Crystal	Symmetry	System	Method	Remark	Result
(010)-oriented Ag7Zn2Ga2 surface	#44	5.9 Å thick film	BLYP	doubtful	DOS near E_F (about ±0.2 eV) 0.266 states/eV per atom
BeZn3S2Se2	Cmm2	neutral Se vacancy, 32-atom cell	LDA	-	theoretical widest band gap in the vicinity of the Fermi level 2.044 eV; theoretical electronic gap between occupied and empty levels 2.044 eV
Sb2S2Te	R3m	sheet, 1 layer	PBEsol+D3(BJ)	-	electron effective mass 0.13 m₀
IrBi2	C2/m	(001) surface, 5.8 Å film	HSE06	doubtful: the cells may differ in a second way, such as a distortion that only some of them made, so their differences needn't come from the stated change	DOS near E_F (about ±0.2 eV) 0.511 states/eV per atom
La8P4S3	#12	-	PBEsol	-	formation energy per atom -1.76 eV per atom
(001)-oriented rock-salt zirconium nitride surface	-	11.4 Å thick film	LDA	-	DOS near E_F (about ±0.2 eV) 0.345 states/eV per atom
Sr2Au4InSn3	C222	Pt substituting for Au (site 2 of 3), 1 in 12	PET-OMAD-S (machine-learned potential)	-	ΔE_sub -0.31 eV
CrB2	P63/mmc	neutral Cr vacancy, 48-atom cell, Cr-rich	r²SCAN+rVV10	-	energy of formation 3.26 eV
K2CdAsH	#11	O(i)×, 30 atoms per supercell, pure elements as reference	LDA	doubtful: it includes the strain energy of another functional's geometry	energy of formation -3.80 eV
Rh2PdSn	#139	V(Pd)×, 32-atom host supercell	PBEsol	-	DOS near E_F (about ±0.4 eV) 1.058 states/eV per atom
(001)-oriented NaO4I surface	#15	11.7 Å thick film	r2SCAN	-	specific surface energy 0.25 J/m2
Ga4Al3P7	#119	-	vdW-DF	doubtful: it includes the strain energy of another functional's geometry	formation energy per atom -0.57 eV per atom